DFT results

trigonal IrAlLaO6 (space group No. 163) | r2SCAN meta-GGA | energy separation to the next valence band of the same spin: 0.02 eV
orthorhombic CuGd2RbS4 (space group No. 63) | r2SCAN meta-GGA | energy separation to the next valence band of the same spin: 0.00 eV
yavapaiite-type BaMoP2O8 | r2SCAN+U | energy separation to the next valence band of the same spin: 0.37 eV
monoclinic RuHfLi4O6 (space group No. 5) | r2SCAN meta-GGA | energy separation to the next valence band of the same spin: 0.60 eV